Simulation summary

Crystal, Space group, Theory, Remark, Result
Li3Cu2In5O10, R-3m, r2SCAN meta-GGA, -, V/N 11.9 Å^3/atom
A15 Ta3Sb, -, r2SCAN meta-GGA, -, electrical resistivity of a square nanowire 8 nm wide at room temperature (r2SCAN) 91.7 μΩ cm
Be2K2O3, "R-3m, No. 166", r2SCAN+rVV10, -, magnetic moment per atom 0.00 Bohr magnetons per atom
InMgBr3, "R-3, No. 148", HSE06 hybrid DFT, -, calculated Eg 3.43 eV
ReTlO4, "I41/amd, No. 141", r2SCAN meta-GGA, -, magnetic moment per atom 0.00 Bohr magnetons per atom
AcLi2CsF6, "Fm-3m, No. 225", r2SCAN meta-GGA, -, V/N 12.8 Å^3/atom
Hf2GaGeTe2, "P-4m2, No. 115", GGA-PBEsol, -, ρ(300 K) 18.8 μΩ cm
DyBO3, P212121, r2SCAN meta-GGA, without LO-TO splitting, ω_max(Γ) 1373 1/cm